Calculated properties

SSeTe2W2 (P3m1, #156), biaxial ε∥ = +1.5%, (0001) plane; GLLB-SC; theoretical electronic band gap 0.45 eV
Cl2Pb, atomically thin sheet; PET-MAD-S 1.6 (machine-learned potential); in-plane ⟨Y2D⟩ 16.76 N/m
ScRh6AsP3 (P-6); MACE-MPA-0 (machine-learned potential); GH 42.39 GPa; Hill Young's modulus EH 118.0 GPa; single-crystal elastic constant C11 282.7 GPa; single-crystal elastic constant C12 122.9 GPa; single-crystal elastic constant C13 144.8 GPa; single-crystal elastic constant C33 242.6 GPa
CaO6PbTiZr (P4mm, #99); PBEsol (remark: doubtful); electron effective mass m* 0.78 mₑ